Calculated properties

When defect complex of an oxygen vacancy and an added nitrogen atom near the a-Al<sub>2</sub>O<sub>3</sub>/a-In<sub>3</sub>GaZn<sub>2</sub>O<sub>8</sub> heterointerface (2.6 Å from interface 1 on the amorphous In<sub>3</sub>GaZn<sub>2</sub>O<sub>8</sub> side) is calculated with HSE06 (remark: one site in one model; the defect moves or rebonds away from this site; a lower structure may be missing; includes a wider rearrangement of the stack; an unsure charge correction; not checked against measurements), the passivation reaction energy at the midgap Fermi level of amorphous In<sub>3</sub>GaZn<sub>2</sub>O<sub>8</sub>, chemical potential set by N<sub>2</sub> molecules (negative if exothermic) is -0.32 eV and the passivation energy relative to NH<sub>3</sub> less 3/2 H<sub>2</sub>, E<sub>F</sub> at midgap of amorphous In<sub>3</sub>GaZn<sub>2</sub>O<sub>8</sub> (negative if exothermic) is 0.79 eV. We ran r²SCAN on SnO<sub>2</sub> (P4<sub>2</sub>/mnm) (rutile type, shear system (010)[001], other stress components held at zero) and found that its ε<sub>⊥</sub> (normal to the slip plane) at shear strain γ = 21% is 1.4 %, its ε<sub>⊥</sub> (normal to the slip plane) at shear strain γ = 24.5% is 1.6 %, its ε<sub>⊥</sub> (normal to the slip plane) at shear strain γ = 28% is 1.6 %, its ε<sub>⊥</sub> (normal to the slip plane) at shear strain γ = 31.5% is 1.7 %, its ε<sub>⊥</sub> (normal to the slip plane) at shear strain γ = 35% is 1.9 % and its ε<sub>⊥</sub> (normal to the slip plane) at shear strain γ = 38.5% is 2.4 %. When the reaction 1/2 Br2(g) → Br(surface) on Br-adsorbed Al(100) (θ = 6.3 Br/nm², initially adsorbate-free surface) (periodic surface cell, 1.27 nm² in area) is calculated with rev-vdW-DF2//r²SCAN+rVV10 (remark: r2SCAN+rVV10 missed its lab check; a rebuilt layer, which a real surface needn't reach), the avg. reaction energy, zero to current coverage is -1.90 eV and the ΔE<sub>r</sub> averaged over the coverage interval starting at 3.1 nm⁻² and ending at this coverage is -1.95 eV. When an O atom (neighbours Ga at 1.86 Å (which has 5 O), Ga at 1.87 Å (4 O), Zn at 1.94 Å (3 O); 2.48 Å from the defect) at an O vacancy with one H 2.8 Å away (charge -1; as H on metal; the missing O was bonded to 2 Ga and 1 Zn; the metals nearest to the vacant site are Ga at 1.5 Å, Ga at 1.5 Å, Zn at 2.6 Å, Ga at 3.5 Å and Zn at 3.5 Å) in amorphous Ga-Zn oxide (Ga:Zn = 2:1) is calculated with HSE06 ΔSCF on r²SCAN geometries (remark: not checked against measurements; a learned potential made the glass; metals trap two of the electrons; without the cell's charged background, about 0.2 eV higher per unit of positive charge), the ΔE<sub>B</sub>(O 1s) with respect to the pristine-film O average is -0.84 eV. When the surface reaction OCCHCO_ads → CHCO_ads + CO_ads over Rh(100) is calculated with optB88-vdW//rev-vdW-DF2 (remark: the same calculation in rev-vdW-DF2 missed its lab check), the activation energy (E<sub>a</sub>) relative to the adsorbed reactant state is 0.26 eV. When (111)-oriented polar orthorhombic HfO<sub>2</sub> (space group Pca2_1) between short-circuited (0001)-oriented ruthenium electrodes (6 cation planes thick, hcp Ru strained to fit the film, abrupt single-domain model, polarization counted from cubic fluorite, with 1/2 H added for each outermost cation at its top interface, polarized toward the top interface) is calculated with r²SCAN+rVV10 (remark: not checked against measurements), the internal electric field along the film normal (positive along the polarization) is 0.8 MV/cm. We ran HSE06 on Ga-site Ca paired with Ga-site Cd (CaGa–CdGa) in wurtzite GaN (P6<sub>3</sub>mc) (total magnetic moment 1 μB for q = -1 and 0 μB for q = -2, metastable configuration at q = -2) (remark: the pair isn't bound at some charges; from an extrapolated curve; such barriers missed their lab check, and real ones can be far lower) and found that its classical hole trapping barrier from configuration-coordinate potential energy curves, defect charge -2 before capture is 0.44 eV. When a metal with a share of the trapped electrons at an O vacancy (charge 0) in am-Ga<sub>2</sub>O<sub>3</sub> is calculated with r²SCAN (remark: such values missed their lab check; a learned potential made the glass; some sites include a lasting rearrangement of the glass), the magnitude of the ⁷¹Ga quadrupole coupling constant C_Q, averaged over 62 sites where the metal is Ga is 22.0 MHz, the smallest magnitude of the ⁷¹Ga quadrupole coupling constant C_Q over 62 sites where the metal is Ga is 5.7 MHz, the max abs(C_Q) of ⁷¹Ga for 62 sites with Ga as that atom is 35.5 MHz, the 1σ dispersion of the absolute quadrupole coupling constant C_Q of gallium-71 over 62 sites occupied by gallium is 6.5 MHz, the mean absolute quadrupolar coupling constant C_Q (e²qQ/h) of ⁷¹Ga over the 41 sites with 3 O neighbours is 23.6 MHz and the mean absolute quadrupolar coupling constant C_Q (e²qQ/h) of ⁷¹Ga over the 19 sites with 4 O neighbours is 19.9 MHz. We ran HSE06 on r²SCAN geometries on P63mc ZnO containing 1.2×10²¹ cm⁻³ of Bi_Zn substitutional defects (2.78% of Zn sites) (neutral dopants arranged periodically, fixed undoped r2SCAN cell, without spin-orbit interaction) (remark: not checked against measurements) and found that its Fermi level relative to the conduction band minimum in the rigid-band model of the undoped host with the same number of electrons is 1.175 eV and its Fermi-level DOS of the undoped crystal in the rigid-band approximation (RBA) at the same electron density n is 1.9e+21 per eV per cm³. When near-interfacial V_O in an amorphous Y<sub>2</sub>O<sub>3</sub>/SiO<sub>2</sub> bilayer, both layers amorphous (at a depth of 1.3 Å in amorphous Y<sub>2</sub>O<sub>3</sub> from interface 1, 4-fold coordinated by Y) is calculated with TASK (remark: one site in one model; not converged with the cell's size; a lower structure may be missing; the same calculation in HSE06 missed its lab check), the defect effective U parameter centered on charge state +1 is 0.56 eV. When cleavage along the (210) plane of TiC (Fm-3m) (titanium and carbon in the top layer of each fracture surface, split between planes spaced 0.97 Å apart) is calculated with RPBE on rescaled r²SCAN geometries (remark: not checked against measurements; may depend on the slab's thickness), the relaxed W<sub>sep</sub> (1×1 cell, total for the two surfaces) is 4.75 J/m². We ran optB88-vdW//rev-vdW-DF2 on Ni(CH<sub>2</sub>CHCH<sub>2</sub>)* + O* -> Ni* + CH<sub>2</sub>CHCH<sub>2</sub>O* on nickel(111) (remark: this method puts whole depositions too far uphill) and found that its energy change of the surface reaction, each species adsorbed on its own is 0.86 eV. When gaseous TaI2 (name: tantalum diiodide) is calculated with binary-encounter-Bethe (BEB) theory on G0W0 levels//ωB97X-D3(BJ) (remark: not checked against measurements; a ground state's spin is unsure), the total cross section for ionization by electron impact at 8 eV is 0.0492 Å², the total cross section for ionization by electron impact at 10 eV is 0.629 Å², the total cross section for ionization by electron impact at 12 eV is 2.68 Å², the total cross section for ionization by electron impact at 15 eV is 6.25 Å², the total cross section for ionization by electron impact at 20 eV is 10.5 Å² and the total cross section for ionization by electron impact at 30 eV is 15.0 Å². We ran LDA + Kubo-Greenwood on PBEsol geometries on a random distribution of aluminum vacancies in RuAl (Pm-3m) (6.1 per 100 lattice sites, i.e. 12% of the Al sublattice, ferromagnetic initialization, static lattice, directionally averaged) (remark: relaxed without spin) and found that its residual electrical resistivity of the up-spin subband alone (initial moments taken as spin up) is 77 uOhm cm and its spin-down residual resistivity (spin antiparallel to the initial moments) is 77 uOhm cm. We ran r²SCAN on r²SCAN+rVV10 geometries on the reaction Y-O + NH3 → Y-NH2 + H-O of one molecule with one Y-O bond in Y<sub>2</sub>Si<sub>2</sub>O<sub>7</sub> in non-crystalline form (for cleavage of one typical Y–O bond of length 2.3 Å, Y center bound to 7 O, departing O bound to 1 Si and 3 Y, angles at O of 98°, 105° and 129° to the bond) (remark: barely checked against measurements; a learned potential made the glass; other bonds change too; probably about 0.2 eV too low, to judge by coupled cluster on molecules; the search is unsure in glasses with a metal; the attacked bond doesn't fully break) and found that its transition state energy E<sub>TS</sub> (referenced to the free gas and pristine glass) is 2.67 eV and its reaction barrier measured from the molecule's most stable state beside the bond is 2.49 eV. We ran r²SCAN+rVV10 on a free-standing (011) film of 8 cation layers cut from monoclinic (P21/c) HfO2 (with 1 × (3 O replaced by 2 N) on each face per 37 Å² cell) (remark: not checked against measurements; the k-mesh can miss a band edge) and found that its χ (mean of both faces) is 1.54 eV. We ran r²SCAN on the 11 O atoms (those within 4 Å of the defect) at interstitial H (charge -1; as H on metal; nearest metals Zn at 1.7 Å, Zn at 1.7 Å, Zn at 2.5 Å, Zn at 2.7 Å and In at 3.0 Å) in amorphous In-Ga-Zn oxide (In:Ga:Zn = 2:1:3) (remark: not checked against measurements; a learned potential made the glass; usually not the lowest form at this charge; includes a lasting rearrangement of the glass; without the cell's charged background, about 0.2 eV higher per unit of positive charge) and found that its average defect-induced change in the initial-state O 1s binding energy of the same atoms is 0.16 eV. When S on As's site next to a vacancy of In in CuAu-I ordered InGaAs2 (P-4m2) (an ordered alloy, in its lowest form at each charge) is calculated with HSE06 (remark: the spin is unsure; not checked against measurements), the (0/-1) charge transition level above the VBM at -1.5% hydrostatic volume change is 0.131 eV, the (0/-1) charge transition level above the VBM at +1.5% hydrostatic volume change is 0.206 eV, the (0/-1) charge transition level above the VBM at -2% biaxial strain in the (001) plane is 0.036 eV, the (0/-1) charge transition level above the VBM at +2% biaxial strain in the (001) plane is 0.265 eV, the CTL (0/-1) from the valence band edge at -1% strain, uniaxial loading along [100] of the tetragonal unit cell, most favourable orientation is 0.084 eV and the CTL (0/-1) from the valence band edge at +1% strain, uniaxial loading along [100] of the tetragonal unit cell, most favourable orientation is 0.154 eV. We ran r²SCAN+rVV10 on the reaction Si-O + H2 → Si-H + H-O of one molecule with one Si-O bond in bond-switching model of amorphous SiO<sub>2</sub> at normal density (one site picked for a low TS, d(Si–O) = 1.62 Å, CN(attacked Si) = 4 O, CN(leaving O) = 2 Si, θ(Si–O–Si) = 122°, pre-reactive complex) (remark: the glass is a bond-switching model) and found that its r(Si_attacked–O_leaving) is 1.62 Å, its distance between the attacked Si and the attacking H of the molecule is 3.62 Å, its r(attacking H···transferred H) is 0.75 Å and its leaving O–transferred H separation is 2.74 Å. We ran rev-vdW-DF2 on the reaction Al(CH3CH(CH2)CH3)(dmap)* → Al(CH3CH(CH2)CH3)* + dmap* on Al/Cu-terminated η2-CuAl(001) (axes b < c < a) (dmap: 1-dimethylamino-2-propoxide) (remark: this method missed its lab check; DFT didn't follow the whole path) and found that its activation energy (E<sub>a</sub>) relative to the adsorbed reactant state is 1.42 eV. We ran r²SCAN with HSE06 band edges on Pb-site Gd (GdPb) in ordered PbZr<sub>0.5</sub>Ti<sub>0.5</sub>O<sub>3</sub> (R3m) (substitutional 3a site bonded to 9 O, mean bond length at the site 2.77 Å, chemical-potential limit that minimises the formation energy, μ_Gd − μ_Gd(elemental) = -5.88 eV, μ_Pb − μ_Pb(elemental) = 0 eV) (remark: the guest's 4f shell is frozen; not checked against measurements) and found that its ΔE<sub>f</sub>(q = +1) with the Fermi energy at the VBM is -1.62 eV and its midgap formation energy is 0.32 eV. When the gas-phase dissociative ionization e⁻ + SePhCl → SePh⁺ + Cl + 2 e⁻ is calculated with PBE0-D3(BJ)//ωB97X-D3(BJ) (remark: not checked against measurements), the 0 K thermochemical threshold energy is 10.65 eV. We ran LAK on r²SCAN geometries on a Ga atom (bonded to 5 O; to 4 O without the defect; 3.59 Å from the defect) at an O vacancy holding one H (charge +1; as H on metal; the missing O was bonded to 1 In, 1 Ga and 1 Zn; nearest metals Ga at 1.9 Å, In at 2.2 Å, Zn at 2.2 Å, Ga at 3.4 Å and Ga at 3.6 Å) in amorphous In-Ga-Zn oxide (In:Ga:Zn = 1:4:1) (remark: such values missed their lab check; a learned potential made the glass) and found that its gallium-71 quadrupolar coupling C_Q is -26.5 MHz. We ran detailed balance with unit sticking on optB88-vdW//rev-vdW-DF2 on CH3NH2 adsorbed on Si/Ti-terminated Ti5Si3(0001) (remark: the same calculation in rev-vdW-DF2 missed its lab check on binding energies; the program warned about an electronic state) and found that its log10(k<sub>des</sub>/s⁻¹) at 200 °C is 2.1, its log10(k<sub>des</sub>/s⁻¹) at 300 °C is 4.5 and its log10(k<sub>des</sub>/s⁻¹) at 400 °C is 6.2. We ran PBEsol on r²SCAN geometries on O-site Ga (GaO) in IrO<sub>2</sub> (P4<sub>2</sub>/mnm) (rich limits from the elemental reference phases or the onset of spontaneous vacancy formation, neglecting secondary compound phases) (remark: not checked against measurements) and found that its dissolution energy of Ga from bulk Ga (Ir-rich) is 3.12 eV and its dissolution energy of Ga from bulk Ga (O-rich) is 4.44 eV. We ran optB88-vdW on rev-vdW-DF2 geometries on an ordered monolayer of the amine C8H19N (R-NH2 → RNH2*, R = octyl) on clean Ti(0001) single-crystal surface (2-molecule cell, 5.39 molecules/nm²) (remark: not checked against measurements; r2SCAN+rVV10's magnetism here may be an artefact; without spin, though the layer may be magnetic) and found that its reaction energy per molecule relative to the uncoated surface and gas-phase molecules (negative = favorable) is -1.82 eV. We ran r²SCAN+rVV10 on hydroxylated α-Al2O3(1-102), with 4.1 terminal OH and 4.1 bridging OH per nm², after adsorbing 1.6 HF per nm² (periodic surface cell, 1.22 nm² in area) (remark: the starting surface has a lower form) and found that its average Bader charge, before surface modification, on surface Al atoms that receive 1 added F is 2.60 e, its mean net atomic charge (Bader) after modification, surface Al with 1 added F neighbours is 2.61 e, its average initial length of the Al–O back bonds left unbroken by the modification, for surface Al atoms that bond to 1 added F is 1.969 Å and its final mean length of surviving Al–O back bonds at surface Al coordinated by 1 added F is 1.934 Å. We ran r²SCAN on a Zn atom (bonded to 4 O; 2.26 Å from the defect) at interstitial H (charge -1; as a hydroxyl; nearest metals Ga at 2.2 Å, Zn at 2.3 Å, In at 2.4 Å, In at 3.0 Å and In at 3.0 Å) in amorphous multicomponent oxide with In, Ga and Zn cations in a mole ratio of 2:1:1 (remark: not checked against measurements; a learned potential made the glass; it may ionize in a larger cell; metals trap two of the electrons, and in HSE06 such forms are almost never as stable as charge +1; without the cell's charged background, about 0.2 eV higher per unit of positive charge; with the core hole its sign may differ) and found that its ΔE<sub>B</sub>(Zn 1s, initial state) with respect to the pristine-film Zn average is 0.04 eV and its change in the atom's initial-state Zn 1s binding energy on introducing the defect is 0.33 eV. When Ru at an interstitial site (Ru<sub>i</sub>) in 4H-SiC (P6<sub>3</sub>mc) (4H polytype, charge +1, spin 1/2, about Cs symmetry, nucleus: Si with 4 C at 1.86 to 1.93 Å and 1 Ru at 2.63 Å, 2.63 Å from the atom with the most spin) is calculated with PBEsol on HSE06 geometries, the local spin population from Voronoi analysis is 0.010 electrons. When an O atom (bonded to 3 In and 1 Ga; 2.27 Å from the defect) at an O vacancy (charge +2; the missing O was bonded to 2 In and 1 Ga; nearest metals In at 2.0 Å, Ga at 2.1 Å, In at 2.7 Å, Zn at 3.1 Å and Ga at 3.1 Å) in amorphous In-Ga-Zn oxide (In:Ga:Zn = 4:1:1) is calculated with r²SCAN (remark: not checked against measurements; a learned potential made the glass; without the cell's charged background, about 0.2 eV higher per unit of positive charge; with the core hole its sign may differ), the ΔE<sub>B</sub>(O 1s, initial state) with respect to the pristine-film O average is 0.43 eV and the change in the atom's initial-state O 1s binding energy on introducing the defect is 0.33 eV. We ran PBEsol on rescaled r²SCAN geometries on diffusion of interstitial C in TaSi<sub>2</sub> (P6<sub>2</sub>22) (remark: not checked against measurements) and found that its E<sub>m</sub> along [001] (no ZPE) is 0.75 eV and its migration energy E<sub>m</sub> along [001] including r2SCAN ZPE is 0.71 eV. When an ordered substitutional alloy with As occupying 1/16 of the Mo sites in Mo (Im-3m) (charge-neutral Mo<sub>15</sub>As cell with Pm-3m symmetry) is calculated with r²SCAN, the average lattice parameter a referred to the host unit cell is 3.145 Å.